{"formula": "the aqueous cleavage of the Si-Si bond of SiH2(NH2)-SiH3 (a cluster model of silicon-rich nitride) by HF2⁻", "case": "3 further explicit waters, etchant at 1 mol/L, associative path", "xc": "ωB97M-V/C-PCM//B3LYP-D4", "remark": "this method missed its lab check", "largest free energy barrier at 25 °C measured from the reactants or any preceding minimum [kJ mol⁻¹]": 54.1, "log₁₀(k_TST/s⁻¹) per bond (25 °C, [etchant] = 1 M)": 3.3}
{"formula": "a single C adatom on W(211)", "xc": "transition-state theory on r2SCAN+rVV10 with PBEsol's prefactor", "remark": "this method missed its lab check on barriers; the program warned about an electronic state; the slab's magnetism may be an artefact", "Γ_hop per path in the second easiest direction at 25 °C [s⁻¹]": 2.7e-05, "Γ_hop per path in the second easiest direction at 100 °C [s⁻¹]": 0.089, "Γ_hop per path in the second easiest direction at 250 °C [s⁻¹]": 890, "Γ_hop per path in the second easiest direction at 400 °C [s⁻¹]": 150000}